Computed values

Within r2SCAN meta-GGA, a Ga atom (bonded to 5 O at 1.85 to 2.27 Å) in amorphous In-Ga-O with In:Ga = 1:5 (quenched structure 1, no defects) (remark: such values missed their lab check; a learned potential made the glass) is found to have a quadrupole coupling C_Q of ⁷¹Ga of 13.7 MHz and a field-gradient asymmetry η of 0.54.